According to DFT-LDA, MgZn5Se6 (P3m1, #156) (+1.6% biaxial strain in the (10-10) plane, other dimensions held) (remark: doubtful) has an energy relative to the unstrained cell of 5.010 meV/atom.
According to DFT (PBEsol), ordered In0.5Ga0.5Sb (P3m1, #156) (+5.4% shear strain between [1-100] and [0001]) has an energy relative to the unstrained cell of 5.488 meV/atom and a shear stress of 1.033 GPa.
According to PET-OMAD-S (machine-learned potential), PtCu5 (Cmmm, #65) (-1% uniaxial strain along [001]) has an energy relative to the unstrained cell of 0.301 meV/atom and a uniaxial stress, positive in tension of -0.811 GPa.
At the DFT (PBEsol) level, ordered Sn0.25Ge0.75Te (Cm, #8) (+1.2% biaxial strain in the (001) plane) shows an energy relative to the unstrained cell of 1.537 meV/atom and a mean in-plane stress, positive in tension of 0.790 GPa.
According to AIREBO (force field), a two-dimensional (2D) nanosheet of C (+2% uniaxial strain in its plane, at right angles to a shortest lattice vector, other dimensions held) has an energy relative to the unstrained cell of 10.39 meV/atom and a uniaxial stress, positive in tension of 6.596 N/m.
At the PET-OMat-S (machine-learned potential) level, ordered Ta0.5Nb0.5Ru (P4/mmm, #123) (+1.6% biaxial strain in the (001) plane, other dimensions held) shows an energy relative to the unstrained cell of 12.61 meV/atom and a mean in-plane stress, positive in tension of 7.582 GPa.
According to DFT (PBE), Mg7SiN6 (Ibam, #72) (+1.6% biaxial strain in the (001) plane) has an energy relative to the unstrained cell of 4.331 meV/atom and a mean in-plane stress, positive in tension of 3.783 GPa.
According to GFN1-xTB (tight binding), a two-dimensional (2D) nanosheet of W2MoS6 (+2.4% uniaxial strain in its plane, at right angles to a shortest lattice vector, other dimensions held) has an energy relative to the unstrained cell of 5.357 meV/atom and a uniaxial stress, positive in tension of 2.304 N/m.
At the PET-MAD-S 1.6+D3(BJ) (machine-learned potential) level, ordered Sn0.5Ge0.5S0.5Se1.5 (Pm, #6) (+0.8% biaxial strain in the (001) plane) shows an energy relative to the unstrained cell of 1.367 meV/atom and a mean in-plane stress, positive in tension of 1.133 GPa.
At the DFT (PBEsol) level, a two-dimensional (2D) nanosheet of InSe (+1.6% uniaxial strain in its plane, at right angles to a shortest lattice vector) shows an energy relative to the unstrained cell of 1.291 meV/atom and a uniaxial stress, positive in tension of 0.795 N/m.
At the PET-OMat-S (machine-learned potential) level, olivine LiFePO4 (-0.8% biaxial strain in the (100) plane) (remark: not the ground state) shows an energy relative to the unstrained cell of 0.684 meV/atom and a mean in-plane stress, positive in tension of -1.296 GPa.
At the r2SCAN meta-GGA level, CoPdSi4 (R-3m, #166) (-2% uniaxial strain along [0001]) shows an energy relative to the unstrained cell of 2.182 meV/atom and a uniaxial stress, positive in tension of -2.495 GPa.